According to r²SCAN+rVV10, RuO4* on rutile TiO2(110) fluorinated with 5.2 on-top and 5.2 bridging F per nm² (coverage 0.87 per nm², intact) (remark: not checked against measurements; depends on the slab's thickness; the surface is metastable, as it has a lower form) has a ΔE_ads (negative means binding) of -0.38 eV.
At the RPBE level, PtSi (platinum silicide) (Pnma) (MnP-type structure, axes b < a < c, in tension along [100], other stresses relaxed) (remark: in r2SCAN the structure is unstable, or nearly so, even before it's strained) shows a true tensile stress σ at ε = 1% of 1.66 GPa, a true tensile stress σ at ε = 2.5% of 3.77 GPa, a true tensile stress σ at ε = 5% of 5.83 GPa, a true tensile stress σ at ε = 7.5% of 7.30 GPa, a true tensile stress σ at ε = 10% of 8.16 GPa and a true tensile stress σ at ε = 12.5% of 8.52 GPa.
According to HSE06 on r²SCAN+rVV10 geometries, a bilayer of H-MoSTe (Te-Mo-S from the bottom) on H-MoSTe (S-Mo-Te from the bottom) in AbA CbC stacking (sites lettered from the bottom, anions in capitals) (remark: not checked against measurements) has a VBM at Γ relative to the vacuum level above of -6.314 eV, a fraction of the VBM state localized on layer 1 from the bottom of 50 %, a fraction of the VBM state localized on layer 2 from the bottom of 50 %, a CBM energy at 0.59 of the distance from Γ to K, referenced to the top-surface vacuum level of -4.879 eV, a CBM weight on layer 1 from the bottom of 50 % and a CBM weight on layer 2 from the bottom of 50 %.
At the HSE06 hybrid DFT level, Se on Si's site next to Se on Si's site in diamond cubic Si (Fd-3m) (in its lowest form at each charge) (remark: a charge isn't stable at this strain) shows a strain-induced change in formation energy of the defect in charge state 0, most favourable orientation, (001) biaxial strain of +2% of -261 meV.